Relaxed structures from a DFT study of Co substituting for Al at the Σ11 (113)[1-10] symmetric tilt grain boundary in L12 Al3Sc

They can include metastable forms and reference structures, such as a clean host or a free molecule. Learned potentials proposed many of the starting structures, and made any amorphous part.

A bicrystal and its third vector (Al131CoSc44, net moment 1.9 μB), relaxed in r2SCAN:
176
Lattice="11.5587 0 -0.0013 -2.8897 9.5839 0.001 -0.0031 0.0021 27.6485" pbc="T T T"
Al 4.334 4.709 0
Al 10.114 4.709 -0.001
Sc 1.445 4.838 0
Sc 7.223 4.838 0
Al 0.032 9.57 0
Al 2.857 9.57 0.001
Al 5.811 9.571 0
Al 8.636 9.569 -0.001
Al -0.01 2.577 1.356
Al 2.897 2.577 1.354
Al 5.769 2.578 1.355
Al 8.676 2.576 1.353
Al 1.443 7.408 1.385
Al 7.222 7.409 1.385
Sc -1.447 7.399 1.472
Sc 4.333 7.399 1.47
Sc 4.332 0.416 2.613
Sc 10.112 0.416 2.615
Al 1.443 0.469 2.559
Al 7.222 0.469 2.558
Al 0.01 5.194 2.555
Al 2.878 5.195 2.556
Al 5.787 5.194 2.556
Al 8.657 5.195 2.555
Sc 1.445 3.05 3.836
Al 4.334 3.053 3.811
Sc 7.224 3.051 3.835
Al 10.114 3.052 3.809
Al -0.001 7.847 3.852
Al 2.888 7.847 3.851
Al 5.777 7.846 3.852
Al 8.666 7.846 3.853
Sc -1.446 5.663 5.042
Sc 4.332 5.664 5.047
Al 0.001 0.875 5.071
Al 2.888 0.875 5.069
Al 5.779 0.877 5.066
Al 8.666 0.875 5.067
Al 1.444 5.668 5.051
Al 7.222 5.667 5.056
Al 0 3.495 6.307
Al 2.889 3.495 6.308
Al 5.779 3.495 6.305
Al 8.666 3.496 6.304
Al -1.447 8.273 6.317
Sc 1.444 8.279 6.308
Al 4.332 8.277 6.31
Sc 7.22 8.28 6.311
Sc 1.446 1.307 7.538
Al 4.336 1.316 7.523
Sc 7.224 1.305 7.532
Al 10.112 1.314 7.529
Al -0.002 6.09 7.531
Al 2.891 6.096 7.545
Al 5.776 6.092 7.545
Al 8.665 6.092 7.538
Al 1.448 3.92 8.796
Sc 4.333 3.931 8.804
Al 7.221 3.924 8.786
Sc 10.114 3.929 8.799
Al 0.006 8.716 8.781
Al 2.887 8.712 8.771
Al 5.771 8.705 8.78
Al 8.665 8.712 8.778
Al -0.005 1.737 9.985
Al 2.892 1.741 9.988
Al 5.774 1.735 9.981
Al 8.669 1.742 9.983
Al -1.445 6.539 10.045
Sc 1.435 6.536 9.981
Sc 7.216 6.537 10.007
Al 4.282 6.544 10.14
Sc -1.439 9.173 11.226
Sc 4.335 9.182 11.22
Al 0.01 4.404 11.28
Al 5.791 4.387 11.274
Al 8.654 4.397 11.279
Al 2.886 4.462 11.322
Al 1.493 9.052 11.342
Al 7.216 9.11 11.29
Al 1.452 2.189 12.43
Sc 4.333 2.187 12.353
Al 7.223 2.183 12.439
Sc 10.118 2.196 12.361
Co 2.896 6.976 12.392
Al 0.095 7.013 12.493
Al 5.659 7.013 12.492
Al 8.671 7.013 12.478
Al 4.286 4.953 13.748
Al 0.028 0.023 13.827
Al 2.839 0.018 13.821
Al 8.64 0.025 13.82
Sc 1.426 4.739 13.831
Sc 7.212 4.762 13.816
Al -1.451 4.889 13.823
Al 2.91 9.553 13.775
Al 2.875 7.045 14.98
Al 1.433 2.177 15.199
Al 7.213 2.178 15.187
Al -0.028 7.008 15.174
Al 5.786 7.018 15.173
Al 8.672 7.015 15.176
Sc 4.325 2.197 15.266
Sc 10.105 2.196 15.29
Al 2.88 4.411 16.344
Al 1.442 9.118 16.346
Al 0.005 4.397 16.372
Al 5.776 4.402 16.354
Al 8.65 4.398 16.367
Al 7.218 9.125 16.378
Sc -1.452 9.177 16.437
Sc 4.324 9.173 16.416
Al -1.448 6.54 17.623
Sc 1.448 6.545 17.629
Al 4.324 6.541 17.579
Al -0.007 1.745 17.666
Al 5.771 1.743 17.652
Al 8.658 1.743 17.662
Al 2.884 1.75 17.653
Sc 7.22 6.539 17.654
Sc 4.328 3.934 18.841
Al 1.44 3.93 18.855
Al 7.215 3.923 18.858
Sc 10.107 3.928 18.85
Al 0 8.715 18.874
Al 2.883 8.714 18.865
Al 5.772 8.714 18.873
Al 8.662 8.717 18.879
Sc 1.44 1.311 20.111
Al 4.329 1.319 20.114
Sc 7.217 1.309 20.111
Al 10.107 1.317 20.121
Al -0.002 6.097 20.111
Al 2.883 6.099 20.104
Al 5.77 6.097 20.109
Al 8.664 6.096 20.116
Al -0.004 3.5 21.343
Al 2.883 3.5 21.339
Al 5.773 3.498 21.341
Al 8.662 3.498 21.343
Al -1.449 8.277 21.337
Sc 1.44 8.285 21.34
Al 4.328 8.277 21.334
Sc 7.217 8.283 21.342
Al -0.004 0.879 22.58
Al 2.882 0.879 22.578
Al 5.775 0.879 22.578
Al 8.661 0.878 22.579
Sc -1.45 5.667 22.609
Al 1.439 5.672 22.597
Sc 4.328 5.667 22.604
Al 7.218 5.671 22.598
Sc 1.439 3.055 23.81
Al 4.329 3.057 23.836
Sc 7.218 3.054 23.811
Al 10.108 3.056 23.839
Al -0.005 7.85 23.797
Al 5.774 7.849 23.797
Al 2.884 7.851 23.796
Al 8.663 7.85 23.797
Sc 4.328 0.42 25.032
Sc 10.107 0.42 25.033
Al 1.439 0.472 25.088
Al 7.218 0.472 25.089
Al 0.004 5.197 25.095
Al 2.873 5.198 25.092
Al 5.783 5.197 25.093
Al 8.652 5.198 25.094
Sc -1.449 7.402 26.18
Sc 4.33 7.402 26.179
Al -0.014 2.58 26.295
Al 2.892 2.581 26.294
Al 5.764 2.581 26.293
Al 8.67 2.58 26.295
Al 1.44 7.413 26.263
Al 7.218 7.412 26.263

A bicrystal and its third vector (Al65CoSc22, net moment 1.7 μB), relaxed in r2SCAN:
88
Lattice="5.7793 0 -0.0015 2.8897 9.5839 0.0031 -0.0074 0.0111 27.6014" pbc="T T T"
Al 4.337 4.702 0.003
Sc 7.226 4.835 0.004
Al 5.812 9.57 0.002
Al 8.636 9.57 0.004
Al 2.9 2.575 1.355
Al 5.774 2.575 1.356
Al 7.23 7.408 1.388
Sc 4.339 7.398 1.472
Sc 4.336 0.415 2.617
Al 1.447 0.467 2.565
Al 2.884 5.193 2.559
Al 5.793 5.193 2.56
Sc 1.45 3.049 3.837
Al 4.34 3.051 3.813
Al 2.89 7.845 3.856
Al 5.785 7.844 3.855
Sc 4.338 5.661 5.048
Al 2.893 0.875 5.07
Al 5.784 0.876 5.069
Al 7.227 5.668 5.056
Al 2.893 3.495 6.304
Al 5.786 3.495 6.304
Al 4.338 8.275 6.315
Sc 7.227 8.278 6.314
Sc 1.452 1.305 7.534
Al 4.341 1.316 7.521
Al 2.894 6.096 7.544
Al 5.779 6.092 7.535
Al 1.453 3.922 8.786
Sc 4.341 3.937 8.799
Al 2.891 8.711 8.777
Al 5.782 8.711 8.785
Al 2.899 1.744 9.979
Al 5.779 1.732 9.974
Sc 7.209 6.536 9.978
Al 4.288 6.547 10.146
Sc 4.349 9.184 11.221
Al 5.797 4.397 11.262
Al 2.885 4.455 11.303
Al 7.274 9.04 11.354
Sc 4.346 2.198 12.341
Al 1.459 2.198 12.416
Co 2.891 6.977 12.378
Al 5.774 7.015 12.481
Al 4.276 4.984 13.715
Al 2.841 0.036 13.804
Sc 7.19 4.757 13.801
Al 2.907 9.575 13.77
Al 2.864 7.057 14.971
Al 5.759 7.023 15.146
Al 1.411 2.19 15.164
Sc 4.305 2.219 15.245
Al 2.864 4.429 16.316
Al 5.763 4.418 16.327
Al 7.208 9.135 16.322
Sc 4.31 9.189 16.393
Al 2.865 1.764 17.622
Al 5.758 1.76 17.623
Al 4.314 6.557 17.55
Sc 7.216 6.558 17.603
Al 1.425 3.943 18.821
Sc 4.314 3.95 18.807
Al 2.87 8.728 18.833
Al 5.763 8.726 18.834
Sc 1.427 1.324 20.071
Al 4.316 1.333 20.081
Al 2.872 6.112 20.071
Al 5.762 6.112 20.068
Al 2.872 3.514 21.302
Al 5.763 3.515 21.301
Al 4.317 8.291 21.292
Sc 7.207 8.298 21.298
Al 2.871 0.894 22.537
Al 5.765 0.894 22.537
Sc 4.318 5.681 22.564
Al 7.207 5.687 22.552
Sc 1.429 3.068 23.768
Al 4.318 3.071 23.794
Al 2.87 7.864 23.754
Al 5.766 7.864 23.754
Sc 4.319 0.435 24.99
Al 1.429 0.488 25.044
Al 2.864 5.212 25.05
Al 5.773 5.212 25.05
Sc 4.317 7.418 26.137
Al 7.207 7.428 26.219
Al 2.883 2.596 26.251
Al 5.755 2.597 26.25
